Compound & Symmetry & Case & Theory & Result \\
\hline
tetragonal Ti-Co-Rh compound Ti4CoRh & P4/mmm & - & r2SCAN + spin-orbit coupling & mL(Co) with spins along the c direction 0.037 μ_B; orbital moment per Co atom (M ∥ a) 0.039 μ_B \\
tetragonal strontium europium titanium oxide SrEuTiO4 & I4mm & Eu-151 Moessbauer spectrometry & r²SCAN & Eu isomer shift δ (vs. EuF3) -10.5 mm/s; eQV_zz(Eu) -13.86 mm/s; Vzz at the Eu nucleus -11.0 ×10²¹ V/m²; EFG asymmetry parameter η at the Eu site 0.00 \\
rhombohedral barium palladium silver boride Ba2Pd6AgB & R-3m & - & r²SCAN & ⟨V_Bader⟩(Ba) 25.2 Å3; ⟨V_Bader⟩(Pd) 20.5 Å3; ⟨V_Bader⟩(Ag) 21.6 Å3; ⟨V_Bader⟩(B) 6.5 Å3 \\
monoclinic zirconium cobalt silicide Zr3Co2Si4 & C2/m & - & r²SCAN & net magnetic moment μ 0.00 μB per atom \\
hexagonal Sr-Au-Zn compound Sr2Au3Zn6 & P-62m & - & r²SCAN & worst-axis resistivity scaling figure of merit ρ0 × λ 19.1 ×10⁻¹⁶ Ω m² \\
ScFe2Ge2 & I4/mmm & - & r²SCAN & Re(ε) at 633 nm -1.4; dielectric loss factor ε″ at 633 nm wavelength 18 \\
Eu3O4Br & Cmcm & - & r²SCAN & net magnetic moment μ 2.25 μB per atom \\
tetragonal strontium calcium zinc fluoride SrCaZn2F8 & I-4 & - & r²SCAN & hole eff. mass (ab plane) 12 m₀; hole effective mass along the c axis 8.1 m₀ \\
monoclinic Ba3GeN & C2/m & - & r2SCAN+rVV10 & ⟨V_Bader⟩(Ba) 31.5 Å3; ⟨V_Bader⟩(Ge) 49.4 Å3; ⟨V_Bader⟩(N) 20.8 Å3 \\
orthorhombic potassium lithium plutonium selenide KLiPuSe3 & Cmcm & - & r2SCAN+rVV10 & DOS effective mass md* of the conduction band 10 m₀; conduction-band effective DOS at 300 K 8e+20 cm^-3; energy separation to the next conduction band of the same spin 0.00 eV; effective hole mass 1.6 m₀; valence-band density-of-states effective mass 3.5 m₀; Nv at 300 K 1.6e+20 cm^-3 \\
trigonal LaAg(SeO4)2 & P-3m1 & - & HSE & theoretical energy gap 4.62 eV \\
perfluoropentacene (C22F14) & - & - & r2SCAN+rVV10 & formation energy -0.69 eV/atom \\
orthorhombic sodium thallium iridium fluoride Na2TlIrF8 & Cmmm & - & r2SCAN shifted to the HSE06 gap & theoretical offset of the absorption onset above the band gap 0.10 eV; absorption threshold for vertical transitions at α = 10 μm⁻¹ 2.35 eV; optical absorption coefficient for vertical transitions at a wavelength of 589 nm 1.4 per μm; ideal solar conversion efficiency of a 0.5 micron thick PV cell without phonon-assisted absorption 22.2 % \\
tetragonal lead oxide PbO2 & I4_1/amd & - & r2SCAN shifted to the HSE06 gap & theoretical offset of the absorption onset above the band gap 0.93 eV; absorption threshold for vertical transitions at α = 10 μm⁻¹ 2.09 eV; optical absorption coefficient for vertical transitions at a wavelength of 589 nm 10 per μm; ideal solar conversion efficiency of a 0.5 micron thick PV cell without phonon-assisted absorption 8.7 % \\
TlMoO2F3 & Imma & - & r2SCAN+rVV10 & energy spacing of the two uppermost valence bands 0.25 eV \\
Ag6ThF12 & R-3 & - & r²SCAN & Fermi-level DOS including spin-orbit effects 0.54 per eV per atom \\